formula & space group & system & theory & remark & result \\
\hline
Si₅C & I-4m2 & - & DFT (LDA) & - & density of states within about 0.2 eV of the Fermi level 0.052 states/eV per atom \\
Sc₃AgAl₂ & P4/mmm & - & DFT-HSE06 & doubtful & density of states within about 0.2 eV of the Fermi level 0.478 states/eV per atom \\
TaWSe₃Te & P3m1 & [0001]–[1-100] shear strain: +1.5% & HISS & - & density of states within about 0.2 eV of the Fermi level 0.377 states/eV per atom \\
TiNiCuAl & P63mc & - & DFT-HSE06 & - & density of states within about 0.2 eV of the Fermi level 0.439 states/eV per atom \\
lonsdaleite-type Sn & - & (0001)-plane biaxial strain: -1.5%, cell clamped out of plane & DFT (LDA) & - & density of states within about 0.2 eV of the Fermi level 0.068 states/eV per atom \\
AlB2-type YSi₂ & - & +1.6% axial strain along [0001] at fixed cross-section & DFT (LDA) & - & density of states within about 0.2 eV of the Fermi level 0.567 states/eV per atom; mean Fermi velocity 7.085 10⁵ m/s; energy relative to the unstrained cell 2.263 meV/atom; uniaxial stress, positive in tension 2.266 GPa \\
MoAl & Pmma & - & rVV10 & - & density of states within about 0.2 eV of the Fermi level 0.614 states/eV per atom; mean Fermi velocity 5.106 10⁵ m/s \\
TaRh & P4/nmm & - & DFT-r2SCAN & - & density of states within about 0.2 eV of the Fermi level 0.858 states/eV per atom; mean Fermi velocity 3.874 10⁵ m/s \\
AgMg₃Zn₂ & Amm2 & - & DFT (LDA) & - & density of states within about 0.2 eV of the Fermi level 0.230 states/eV per atom \\
LaScC & Pmmn & - & HSE12s & - & density of states within about 0.2 eV of the Fermi level 0.639 states/eV per atom \\
TiNi₂ & Cmcm & +2% uniaxial strain parallel to [010] & DFT-r2SCAN & doubtful: the average over energy may be far from the value at the Fermi level itself, and can even change the other way & density of states within about 0.2 eV of the Fermi level 0.853 states/eV per atom \\
ZrS2 & P63mc & on the lattice of VS2 & DFT-HSE06 & - & density of states within about 0.2 eV of the Fermi level 0.207 states/eV per atom \\